First-principles data

Within DFT-PBEsol, half-Heusler BiNiLu ((001) plane strained biaxially by -1%) is found to have an average volume per atom of 20.6 Å3/atom.
Within PBE+D3(BJ), W3TaS8 (#25) is found to have a calculated electronic band gap of 0.00 eV.
AlWMo (#107) was studied in PET-OMat-S (machine-learned potential), where its frequency of the lowest Γ-point optical mode (negative values denote imaginary frequencies) equals 161.1 cm^-1.
A two-dimensional crystal of LiSbBr4 was studied in AM05 (remark: doubtful), where its reciprocal of the direction-averaged inverse hole effective mass equals 1.106 m0.